Compound; System; Functional; Remark; Change in initial-state Ta 4f binding energy caused by the defect at one atom 2.0 Å from its centre [eV]; Initial-state contribution to the defect-induced Hf 4f binding-energy shift ΔE_B of an individual atom 2.1 Å from the defect center (algebraically lower of 2 distinct shifts at that distance) [eV]; Defect-induced Hf 4f XPS binding energy shift in the initial-state approximation for the one atom of the higher-valued of 2 types located 2.1 Å from the center of the defect [eV]; Change in initial-state O 1s binding energy caused by the defect at one atom 2.2 Å from its centre [eV]; Change in initial-state O 1s binding energy caused by the defect at one atom 2.4 Å from its centre [eV]; Change in initial-state N 1s binding energy caused by the defect at one atom 2.5 Å from its centre [eV]
TaN(001)–amorphous HfO₂–TaN(001) junction with O added at an areal density of 4.8 nm⁻²; "interstitial O (1.9 Å into the amorphous HfO2 from the electrode's outer plane; nearest its centre are O at 0.0 Å, Ta at 2.0 Å and Hf at 2.1 Å) in a stack"; PBEsol on r2SCAN geometries; "atoms' shifts narrowly missed their lab check; one small model of the interface; the stack has a lower, rebuilt form; includes a wider rearrangement of the stack"; -0.12; -0.13; 0.02; -0.25; 0.17; -0.45